Computed values

Crystal; Symmetry; Case; Functional; Volume per atom [Å3/atom]
ordered SnW₀.₅Mo₀.₅S₄; Pmm2; biaxially strained by -4.5% in the (100) plane; rVV10; 20.2